DFT results

Formula & Case & Theory & Remark & Molecular adsorption energy (negative if bound) [eV] \\
\hline
bare TiN(100) & tetrakis(dimethylamido)molybdenum adsorbed, 1.16 nm² cell & rev-vdW-DF2//r²SCAN+rVV10 & not checked against measurements; crowded by its periodic images & -2.51 \\
a-SiO2 with an OH site density of 4.1 sites/nm² & (ethylcyclopentadienyl)(pyrrolyl)ruthenium adsorbed on a full inhibitor layer of acetic acid (bound by AcOH + OH* → C2H3O2* + H2O; 3.4 per nm²), less one molecule per cell,, 1.45 nm² supercell & rev-vdW-DF2//r²SCAN+rVV10 & not checked against measurements; one patch of a glass that a learned potential made; the slab has a lower form & -1.03 \\
pristine Ru(0001) & bis(ethylcyclopentadienyl)ruthenium adsorbed on a full inhibitor layer of acetylacetone (enol) (bound by Hacac → C5H7O2* + ½ H2; 2.5 per nm²), less one molecule per cell,, 1.57 nm² supercell & r²SCAN+rVV10 & not checked against measurements & -1.12 \\
pristine W(110) & MoCl5 adsorbed on a full inhibitor layer of aniline (bound by aniline → C6H6N* + ½ H2; 2.0 per nm²), 1.48 nm² supercell & optB88-vdW//r²SCAN+rVV10 & not checked against measurements & -3.53 \\